Simulation summary

Formula & Symmetry & Functional & Result \\
\hline
AlNi$_{2}$Tb$_{2}$ & Immm, no. 71 & r2SCAN & magnitude of e²qQ/h at the Al site 6.67 MHz; highest Al NQR frequency 1.88 MHz \\
ScTl$_{2}$CsI$_{6}$ & R3, no. 146 & r2SCAN+rVV10 & magnitude of e²qQ/h at the Sc site 1.28 MHz; highest Sc NQR frequency 0.274 MHz \\
Cs2ReI6 & Fm-3m & r2SCAN+rVV10 & magnitude of e²qQ/h at the I site 813 MHz; highest I NQR frequency 244 MHz \\
CoBO$_{3}$ & R$\bar{3}$c, no. 167 & r2SCAN+U & magnitude of e²qQ/h at the B site 2.75 MHz; highest B NQR frequency 1.38 MHz; V$_{zz}$ at the O nucleus -11.8 ×10²¹ V/m²; asymmetry parameter η of the O EFG tensor 0.13; magnitude of e²qQ/h at the O site 7.33 MHz; highest O NQR frequency 2.19 MHz \\
Sn$_{2}$MgCaBa & I$\bar{4}$m2, no. 119 & r2SCAN & magnitude of e²qQ/h at the Ca site 1.11 MHz; highest Ca NQR frequency 0.238 MHz; V$_{zz}$ at the Mg nucleus 0.10 ×10²¹ V/m²; asymmetry parameter η of the Mg EFG tensor 0.00; magnitude of e²qQ/h at the Mg site 0.477 MHz; highest Mg NQR frequency 0.143 MHz \\
Cu$_{2}$SrO$_{3}$ & Cmmm, no. 65 & r2SCAN & magnitude of e²qQ/h at the Cu site 13.5 MHz; highest Cu NQR frequency 7.15 MHz \\
BiRu$_{6}$La$_{12}$ & Im$\bar{3}$, no. 204 & r2SCAN & magnitude of e²qQ/h at the Ru site 67.1 MHz; highest Ru NQR frequency 17.8 MHz; V$_{zz}$ at the Bi nucleus 0.00 ×10²¹ V/m² \\
SrCaCrP$_{2}$O$_{8}$ & P$\bar{1}$, no. 2 & r2SCAN+U & magnitude of e²qQ/h at the Ca site 1.55 MHz; highest Ca NQR frequency 0.329 MHz; V$_{zz}$ at the Cr nucleus -1.63 ×10²¹ V/m²; asymmetry parameter η of the Cr EFG tensor 0.52; magnitude of e²qQ/h at the Cr site 5.92 MHz; highest Cr NQR frequency 3.09 MHz \\
Pt$_{2}$Mg$_{2}$Ba & I4/mmm, no. 139 & r2SCAN & magnitude of e²qQ/h at the Mg site 3.18 MHz; highest Mg NQR frequency 0.954 MHz \\
NbIrIn & P-62m & r2SCAN & magnitude of e²qQ/h at the In site 221 MHz; highest In NQR frequency 36.8 MHz \\
Cu$_{3}$Ni$_{2}$Ba & Cmcm, no. 63 & r2SCAN & magnitude of e²qQ/h at the Ni site 2.01 MHz; highest Ni NQR frequency 1.12 MHz \\
HfNiGe2 & P4/nmm & r2SCAN & magnitude of e²qQ/h at the Ni site 10.8 MHz; highest Ni NQR frequency 5.39 MHz \\
CuNiSrSi & P$\bar{3}$m1, no. 164 & r2SCAN & magnitude of e²qQ/h at the Ni site 17.1 MHz; highest Ni NQR frequency 8.54 MHz; V$_{zz}$ at the Cu nucleus 6.82 ×10²¹ V/m²; asymmetry parameter η of the Cu EFG tensor 0.00; magnitude of e²qQ/h at the Cu site 36.3 MHz; highest Cu NQR frequency 18.1 MHz \\
RuCu$_{2}$Ba$_{3}$O$_{9}$ & C2/m, no. 12 & r2SCAN+U & magnitude of e²qQ/h at the Ru site 67.0 MHz; highest Ru NQR frequency 20.1 MHz \\
strontium tantalum oxynitride & Cc, no. 9 & r2SCAN & magnitude of e²qQ/h at the Ta site 959 MHz; highest Ta NQR frequency 190 MHz; V$_{zz}$ at the N nucleus -2.85 ×10²¹ V/m²; asymmetry parameter η of the N EFG tensor 0.25; magnitude of e²qQ/h at the N site 1.41 MHz; highest N NQR frequency 1.14 MHz \\
InGd$_{2}$SbO$_{7}$ & Imma, no. 74 & r2SCAN & magnitude of e²qQ/h at the Sb site 153 MHz; highest Sb NQR frequency 44.8 MHz \\